First-principles data

the second intermediate in the aqueous cleavage of the Si-Si bond of Si(OH)3-SiH(SiH3)2 (a cluster model of silicon) by HF, 3 further explicit waters, etchant at 1 mol/L, associative path; at this point: with the bond broken and a new group on the center by ωB97M-V/SMD//B3LYP-D4 -> partial charge on the central Si from IAO population analysis 2.00 e, partial charge on the leaving silicon from intrinsic atomic orbital analysis -0.43 e, Wiberg bond order (WBO) of the new silicon–fluorine bond 0.62